Calculations on a single Sn adatom on Mo(211) with r2SCAN+rVV10 (remark: the slab's magnetism may be an artefact) yield a nearest-neighbour distance to Mo at the saddle point for the most facile hop of 2.80 Å, a vertical distance above the clean surface's outermost atom at the saddle of the minimum-barrier hop of 1.60 Å, a Bader charge at the transition state of the lowest-barrier hop of -0.19 e and an adatom spin moment magnitude (Hirshfeld) at the lowest-barrier hopping saddle point of 0.01 μ_B.